First-principles data

Formula  Space group  System  Method  Remark  Result
InGa3N4  R3m  neutral Ga vacancy (site 1 of 3), 32-atom cell  HSE  doubtful: two programs disagree under PBEsol  net spin magnetic moment per cell 3 μ_B
Ta4ScV7  P2/m  far pair  AM05  doubtful: the average over energy may be far from the value at the Fermi level itself, and can even change the other way  DOS near EF (about ±0.4 eV) 1.381 states/eV per atom
PbSn2HgSe4  P2/m  -  r²SCAN  -  lattice parameter a 7.343 angstrom; b 4.239 angstrom; lattice constant c 7.356 angstrom; ρ 7.424 g/cm3; mean nearest-neighbour distance 2.975 angstrom; average distance from Hg to its 6 nearest neighbors 3.000 angstrom
(100)-oriented Sc4ZrN4 surface  I4/m  10.7 Å thick film  HSE  -  DOS near EF (about ±0.2 eV) 0.293 states/eV per atom
Hg2Zn6S6TeSe  Pm  -  MACE-MPA-0+D3(BJ) (machine-learned potential)  -  B0 66 GPa
(101)-oriented Ir2AuSi2 surface  I4/mmm  10.4 Å thick film  GGA-PBEsol  -  DOS near EF (about ±0.2 eV) 0.275 states/eV per atom
Cr4AuGeC2  P-6m2  -  PBEsol+DMFT  -  long-time d-shell moment in the paramagnet (maximum over sites) 0.520 μ_B; maximum short-time (τ = 0) d-shell moment 2.019 μ_B
TiMnRhCo  F-43m  -  GGA-PBEsol  -  total magnetic moment per atom 1.21 μB/atom